DFT results

spinel Sn3N4 in Fd-3m was studied in HSE06, where its calculated lowest direct bandgap equals 1.648 eV. Measurements on Sn3N4 (Fd-3m) find a band gap of 1.6 eV (γ, spinel, direct, approximate). Zr3Se2SH3Cl3 in Cm was studied in rVV10 (remark: doubtful), where its directionally averaged hole effective mass (harmonic mean) equals 0.772 mₑ. LaScPt2Zn in I-4m2 (+3% biaxial strain in the (001) plane) was studied in r2SCAN+SOC, where its density of states N(E) averaged over approximately E_F ± 0.2 eV equals 0.692 states/eV per atom, its E(ε) − E(0) equals 13.86 meV atom⁻¹ and its mean in-plane stress σ_∥ (positive = tensile) equals 3.357 GPa. AlMn in Pm-3m, no. 221 ((111) plane strained biaxially by +2%, remaining dimensions unchanged) was studied in r²SCAN, where its density of states N(E) averaged over approximately E_F ± 0.2 eV equals 0.502 states/eV per atom, its avg. Fermi velocity v_F equals 5.489 10⁵ m/s, its spin polarization near the Fermi level equals -46.43 %, its maximum spin magnetic moment on a single atom equals 3.489 Bohr magnetons, its E(ε) − E(0) equals 10.38 meV atom⁻¹ and its mean in-plane stress σ_∥ (positive = tensile) equals 5.695 GPa. When unstrained AlMn (τ, P4/mmm) is measured, the ordered moment is 1.94 μB (for Mn). Within HSE06, ordered In0.25Ga0.5Al0.25As in Pmm2, no. 25 ((001) biaxial strain, ε = -1.6%) is found to have a calculated lowest direct bandgap of 1.324 eV, an E(ε) − E(0) of 4.425 meV atom⁻¹ and a mean in-plane stress σ_∥ (positive = tensile) of -1.862 GPa. ordered Sc0.875Ga0.125N in I4/mmm, no. 139 was studied in PBEsol, where its elastic stiffness constant C44 equals 164.8 GPa, its ν_H equals 0.204, its longitudinal sound velocity v_l (polycrystalline) equals 9.450 km s⁻¹, its polycrystalline transverse sound velocity equals 5.764 km s⁻¹ and its θ_D from the mean sound velocity equals 853.0 K. Within PET-OMat-S (machine-learned potential), SmOsGe3 in I4mm (remark: without LO-TO splitting) is found to have a highest optical phonon frequency at Γ of 272 cm^-1. Zn3S2Se in R3m was studied in PBEsol, where its lowest ω_opt(Γ) (< 0 if imaginary) equals 36.39 cm^-1, its average lattice thermal conductivity at 300 K equals 15.33 W m-1 K-1, its κ_L perpendicular to c at 300 K equals 17.16 W m-1 K-1, its c-axis lattice thermal conductivity at 300 K equals 11.66 W m-1 K-1 and its direction-averaged lattice contribution to the thermal conductivity at 300 K with every element isotopically pure equals 15.98 W m-1 K-1. Within G0W0+BSE, AuYSe2 in R-3m, no. 166 is found to have a refractive index at 589 nm including excitonic effects of 2.620. CdZn2S2Te in Imm2 (on the lattice of MgZn2S2Te) was studied in LDA, where its calculated electronic band gap equals 0.50 eV. Within PBEsol, PtGe2 in Pnnm (-2% biaxial strain in the (001) plane) (remark: without LO-TO splitting) is found to have a highest optical phonon frequency at Γ of 255 cm^-1. 2H-SiC in P6_3mc, no. 186 ((11-20) plane strained biaxially by +2.4%, remaining dimensions unchanged) was studied in PBEsol, where its static k value equals 10.9. As measured, unstrained SiC (hexagonal, P63mc) has a static permittivity of 10 (300 K). Within HSEsol, Sn2TiWS8 in C2/m, no. 12 is found to have a density of states N(E) averaged over approximately E_F ± 0.4 eV of 0.313 states/eV per atom. Within PBEsol, ordered In3AsSe0.5S1.5 in C2, no. 5 is found to have a calculated electronic band gap of 0.00 eV. Ba3GaO in Pm-3m was studied in r²SCAN, where its calculated density equals 5.172 g cm⁻³, its mean distance to the closest neighbouring atom equals 2.938 Å, its lattice constant a equals 5.427 Å and its avg. NN distance at the Ga site (12 neighbors) equals 3.837 Å. Within SevenNet-0 (machine-learned potential), Ga6PN3Sb2 in Cm, no. 8 is found to have a θ_D from the mean sound velocity of 196.2 K.